DFT results

According to r2SCAN+rVV10, Cs8OI3Br3 (space group R-3m, No. 166) has a mean Bader basin volume V_Bader of Cs of 40.4 Å3, a mean Bader basin volume V_Bader of O of 20.9 Å3, a mean Bader basin volume V_Bader of I of 61.5 Å3 and a mean Bader basin volume V_Bader of Br of 48.1 Å3. According to r2SCAN+U, LiTlUBr6 (space group P-31c, No. 163) has a mean Bader basin volume V_Bader of Li of 4.1 Å3, a mean Bader basin volume V_Bader of Tl of 34.4 Å3, a mean Bader basin volume V_Bader of U of 20.3 Å3 and a mean Bader basin volume V_Bader of Br of 41.9 Å3. At the r2SCAN level, Tm2CdGe2 (space group P4/mbm, No. 127) shows a mean Bader basin volume V_Bader of Tm of 16.6 Å3, a mean Bader basin volume V_Bader of Cd of 24.5 Å3 and a mean Bader basin volume V_Bader of Ge of 24.5 Å3. At the r2SCAN level, CoNi2Cu (space group P4/mmm, No. 123) shows a mean Bader basin volume V_Bader of Co of 10.3 Å3, a mean Bader basin volume V_Bader of Ni of 10.9 Å3 and a mean Bader basin volume V_Bader of Cu of 10.9 Å3. According to r2SCAN+U, FeV3Sb2(PO4)6 (space group P1, No. 1) has a mean Bader basin volume V_Bader of Fe of 7.7 Å3, a mean Bader basin volume V_Bader of V of 8.0 Å3, a mean Bader basin volume V_Bader of Sb of 20.1 Å3, a mean Bader basin volume V_Bader of P of 2.8 Å3 and a mean Bader basin volume V_Bader of O of 15.7 Å3. At the r2SCAN level, YSc2SnC (space group P4/mmm, No. 123) shows a mean Bader basin volume V_Bader of Y of 15.6 Å3, a mean Bader basin volume V_Bader of Sc of 12.3 Å3, a mean Bader basin volume V_Bader of Sn of 42.0 Å3 and a mean Bader basin volume V_Bader of C of 18.6 Å3. At the r2SCAN level, Ba3Lu2OsO9 (space group P-3m1, No. 164) shows a mean Bader basin volume V_Bader of Ba of 22.8 Å3, a mean Bader basin volume V_Bader of Lu of 11.3 Å3, a mean Bader basin volume V_Bader of Os of 9.9 Å3 and a mean Bader basin volume V_Bader of O of 13.5 Å3. At the r2SCAN level, Fr3Lu(PO4)2 (space group P-3m1, No. 164) shows a mean Bader basin volume V_Bader of Fr of 35.0 Å3, a mean Bader basin volume V_Bader of Lu of 12.1 Å3, a mean Bader basin volume V_Bader of P of 2.8 Å3 and a mean Bader basin volume V_Bader of O of 16.2 Å3. According to r2SCAN, Zr5CS5 (space group C2/m, No. 12) has a mean Bader basin volume V_Bader of Zr of 13.4 Å3, a mean Bader basin volume V_Bader of C of 15.7 Å3 and a mean Bader basin volume V_Bader of S of 23.9 Å3. At the r2SCAN+rVV10 level, Cs3Ca2I7 (space group I4/mmm, No. 139) shows a mean Bader basin volume V_Bader of Cs of 43.4 Å3, a mean Bader basin volume V_Bader of Ca of 14.0 Å3 and a mean Bader basin volume V_Bader of I of 56.1 Å3. At the r2SCAN level, Y5MgZn6 (space group Immm, No. 71) shows a mean Bader basin volume V_Bader of Y of 17.4 Å3, a mean Bader basin volume V_Bader of Mg of 7.3 Å3 and a mean Bader basin volume V_Bader of Zn of 27.8 Å3. According to r2SCAN, MoZnGa2 (space group I4/mmm, No. 139) has a mean Bader basin volume V_Bader of Mo of 16.6 Å3, a mean Bader basin volume V_Bader of Zn of 12.8 Å3 and a mean Bader basin volume V_Bader of Ga of 14.4 Å3. According to r2SCAN, In2WO6 (space group P2/c, No. 13) has a mean Bader basin volume V_Bader of In of 11.7 Å3, a mean Bader basin volume V_Bader of W of 8.9 Å3 and a mean Bader basin volume V_Bader of O of 12.8 Å3. At the r2SCAN level, CeAcB12 (space group P4/mmm, No. 123) shows a mean Bader basin volume V_Bader of Ce of 19.4 Å3, a mean Bader basin volume V_Bader of Ac of 21.4 Å3 and a mean Bader basin volume V_Bader of B of 8.7 Å3. According to r2SCAN, RuS2 (space group Pnnm) has a mean Bader basin volume V_Bader of Ru of 13.8 Å3 and a mean Bader basin volume V_Bader of S of 16.2 Å3. At the r2SCAN level, Y2ZnRhO6 (space group P21/c, No. 14) shows a mean Bader basin volume V_Bader of Y of 12.0 Å3, a mean Bader basin volume V_Bader of Zn of 8.2 Å3, a mean Bader basin volume V_Bader of Rh of 10.7 Å3 and a mean Bader basin volume V_Bader of O of 11.9 Å3. At the r2SCAN level, MgZrMn4 (space group F-43m, No. 216) shows a mean Bader basin volume V_Bader of Mg of 6.2 Å3, a mean Bader basin volume V_Bader of Zr of 17.8 Å3 and a mean Bader basin volume V_Bader of Mn of 18.8 Å3. At the r2SCAN level, YSc2Ru (space group Immm) shows a mean Bader basin volume V_Bader of Y of 21.4 Å3, a mean Bader basin volume V_Bader of Sc of 16.1 Å3 and a mean Bader basin volume V_Bader of Ru of 36.0 Å3. At the r2SCAN+rVV10 level, C32H30N4O4 (space group P-1, No. 2) shows a mean Bader basin volume V_Bader of C of 9.9 Å3, a mean Bader basin volume V_Bader of H of 6.1 Å3, a mean Bader basin volume V_Bader of O of 14.3 Å3 and a mean Bader basin volume V_Bader of N of 15.8 Å3. At the r2SCAN+rVV10 level, Rb2NbS3 (space group P-1, No. 2) shows a mean Bader basin volume V_Bader of Rb of 29.1 Å3, a mean Bader basin volume V_Bader of Nb of 15.7 Å3 and a mean Bader basin volume V_Bader of S of 38.0 Å3. At the r2SCAN level, Pb4IF7 (space group Cmcm, No. 63) shows a mean Bader basin volume V_Bader of Pb of 21.6 Å3, a mean Bader basin volume V_Bader of I of 45.8 Å3 and a mean Bader basin volume V_Bader of F of 13.7 Å3. At the r2SCAN+rVV10 level, C5H6MnN8 (space group Fdd2) shows a mean Bader basin volume V_Bader of Mn of 10.0 Å3, a mean Bader basin volume V_Bader of C of 9.5 Å3, a mean Bader basin volume V_Bader of N of 14.3 Å3 and a mean Bader basin volume V_Bader of H of 6.0 Å3. According to r2SCAN, Ba2PaN3 (space group C2/m, No. 12) has a mean Bader basin volume V_Bader of Ba of 24.7 Å3, a mean Bader basin volume V_Bader of Pa of 17.5 Å3 and a mean Bader basin volume V_Bader of N of 16.6 Å3. At the r2SCAN+rVV10 level, BiAuSnTe3 (space group P21/m, No. 11) shows a mean Bader basin volume V_Bader of Bi of 26.0 Å3, a mean Bader basin volume V_Bader of Au of 22.2 Å3, a mean Bader basin volume V_Bader of Sn of 25.7 Å3 and a mean Bader basin volume V_Bader of Te of 36.9 Å3.